## Ga₃ScO₆ (Cm), biaxially strained by -3.6% in the (001) plane, cell otherwise fixed
PBE results
remark: doubtful
orientationally averaged effective hole mass (harmonic average): 3.447 m_0

## Ge2SeTe (Cm), -0.75% uniaxial strain along [010]
PBEsol results
atomic volume: 23.9 Å³ per atom

## AlB₂N₃ (P6₃/mmc), 3 GPa
PBEsol+D3(BJ) results
orientationally averaged effective hole mass (harmonic average): 2.353 m_0

## Rb4SnO4 (P-1)
WC results
CBM effective mass: 0.41 m_0

## Pb₃ZrHf₂O₉ (P3̄m1)
MACE-MPA-0 (machine-learned potential) results
remark: without LO-TO splitting
maximum zone-center phonon frequency (no LO-TO splitting): 800 cm-1

## IrPt₃Si₄ (Pm)
PBEsol results
formation enthalpy: -0.75 eV atom⁻¹

## ordered Nb₀.₅Ta₀.₅ (Cmmm)
PBEsol results
near-Fermi-level density of states (DOS, window half-width ≈ 0.2 eV): 1.381 states/eV per atom
average v_F: 5.451 10⁵ m/s

## TiNbN2 (Pmm2)
WC results
theoretical VBM–CBM gap: 0.00 eV

## ordered TiW₀.₅Mo₀.₅Si₂ (Pmm2), under biaxial strain of -1.5% in the (001) plane
PBEsol results
atomic volume: 14.2 Å³ per atom

## Mo₃IrPt₂Si₃ (P3m1)
PET-OMat-S (machine-learned potential) results
elastic stiffness constant C11: 247.2 GPa
elastic stiffness constant C12: 181.8 GPa
elastic stiffness constant C13: 144.0 GPa
elastic stiffness constant C33: 284.8 GPa
elastic stiffness constant C44: -0.88 GPa

## ordered AlAs₀.₅Sb₀.₅ (R3m)
r²SCAN results
formation enthalpy: -0.41 eV atom⁻¹

## WHfTe₄ (P6̄m2)
LDA+SOC results
near-Fermi-level density of states (DOS, window half-width ≈ 0.2 eV): 0.346 states/eV per atom

## Fe2Co3Ni (P3m1)
PBE results
formation enthalpy: 0.04 eV atom⁻¹

## spinel CdY2Se4 (Fd-3m)
GLLB-SC results
theoretical VBM–CBM gap: 1.67 eV

## Pt₃NiGeSi₃ (Pm)
PBE results
atomic volume: 15.0 Å³ per atom

## CuInSi (I4mm)
rev-vdW-DF2 results
near-Fermi-level density of states (DOS, window half-width ≈ 0.2 eV): 0.414 states/eV per atom
average v_F: 10.21 10⁵ m/s